* CaF2 (space group Fm-3m), Co migration by the interstitial mechanism, path: the lowest for long-range travel, charge +1: r²SCAN (remark: the supercell may bias an open shell's anisotropy; not checked against measurements) migration barrier at a hydrostatic volumetric strain of -1.5% 1.928 eV, migration barrier at a hydrostatic volumetric strain of +1.5% 1.689 eV, diffusion barrier with -2% equibiaxial strain applied in the (001) plane (most favourable orientation) 1.978 eV, diffusion barrier with +2% equibiaxial strain applied in the (001) plane (most favourable orientation) 1.541 eV, Em under [110] uniaxial stress at -1% strain (most favourable orientation) 1.770 eV, Em under [110] uniaxial stress at +1% strain (most favourable orientation) 1.723 eV
* hcp titanium, helium hopping between interstitial positions, path: the lowest for long-range travel: GGA-PBEsol (remark: a rival form or path lies close; this method missed its lab check) migration barrier at a hydrostatic volumetric strain of -1.5% 0.334 eV, migration barrier at a hydrostatic volumetric strain of +1.5% 0.330 eV, activation energy for migration under -2% biaxial strain in the (001) plane 0.326 eV, Em under [100] uniaxial stress at -1% strain (most favourable orientation) 0.306 eV, Em under [100] uniaxial stress at +1% strain (most favourable orientation) 0.292 eV